DFT results

P-doped AlN (P63mc, 2.78% of N sites substituted, 1.3×10²¹ cm⁻³) (neutral dopants on a regular lattice, r2SCAN cell of the dopant-free crystal, SOC off) was studied in HSE06 on r2SCAN geometries (remark: not checked against measurements; the valence band edge is ill-defined), where its computed mean energy of the lowest P p level in the gap (above the valence band edge) equals 0.27 eV, its computed bottom of the lowest P p level in the gap (above the valence band edge) equals 0.27 eV, its computed top of the lowest P p level in the gap (above the valence band edge) equals 0.27 eV, its filling of the lowest P p level in the gap equals 100 % and its share on P of the lowest P p level in the gap equals 40 %.